Simulation summary

Within r2SCAN on r2SCAN+rVV10 geometries, a surface Ru atom (bonded to H and 9 Ru; 1.2 Å below the adsorbate-free surface's top heavy atom; one of 3 alike) beside intact adsorbed AlEt3 on Ru(0001), with a quarter layer of O in hcp hollows (2×2) (coverage 0.99 per nm²) is found to have a Bader charge of Ru (ground state) of 0.03 e and a Bader charge of Ru (with the core hole, counting its charge) of -0.26 e.